La2YFeBi in P4/mmm by r²SCAN+rVV10 (remark: metallic, and in good metals electrons carry most of the heat) -> ratio of bulk modulus to shear modulus 1.53, speed of sound (longitudinal) 3.80 km/s, sound velocity vT (shear mode) 2.24 km/s, mean acoustic wave velocity 2.49 km/s, Debye temperature TD 245 K, κph,min 0.50 W/(m K)
Sm3ReO7 in Amm2 by DFT (r2SCAN) -> elastic constant C11 271 GPa, elastic constant C12 127 GPa, elastic constant C13 74.0 GPa, elastic constant C22 295 GPa, elastic constant C23 104 GPa, elastic constant C33 137 GPa
rhombohedral As₂Se₂S in R3̄m, #166 by r²SCAN+rVV10 -> ratio of bulk modulus to shear modulus 1.53, speed of sound (longitudinal) 3.89 km/s, sound velocity vT (shear mode) 2.30 km/s, mean acoustic wave velocity 2.54 km/s, Debye temperature TD 270 K, κph,min 0.60 W/(m K)
orthorhombic CaMgZn₁₀ in Pmmm, #47 by DFT (r2SCAN) -> optical dielectric constant (real part, 633 nm) -9.0, imaginary part of the dielectric constant at a wavelength of 633 nm 24